First-principles data

Formula, Space group, System, Functional, Volume [Å^3/atom]
Mo2S3Te, Imm2, +0.8% uniaxial strain along [100], PBE+D3(BJ), 19.3